Calculated properties

Compound  System  Theory  Remark  log10 uptake rate on Cu(111) minus log10 uptake rate on SiO<sub>2</sub> at 250 °C
pair of bare Cu(111) and, as its reference, amorphous SiO<sub>2</sub> with 4.1 OH/nm²  initial uptake of TaCl5 after the inhibitor (dimethylamino)trimethylsilane (100 Pa; a layer with a one-molecule gap in each cell wherever it stays), under 10 Pa of precursor  transition-state theory on r2SCAN+rVV10 (no better than guessing on published processes)  this method missed its lab check on sticking probabilities; first steps on ideal surfaces, not a film's selectivity; one patch of a glass that a learned potential made; the slab has a lower form; this approach missed its lab check on selectivity  4.4